Calculated properties

Within ωB97X-D3(BJ), the gas-phase reaction of IrCl(CO)3 with (CH3)2NNH2 to form Ir(CH3N(CH3)NH)(CO)3 by proton transfer and HCl elimination is found to have a length of the newly formed Ir–N bond in the first product of 1.97 Å, a MBO of the newly formed Ir–N bond in product 1 of 0.81, a q_Hirshfeld(Ir) in product 1 of 0.01 e, a length of the newly formed H–Cl bond in the second product of 1.28 Å and a Mayer bond index for the H-Cl bond formed in the second product of 0.99.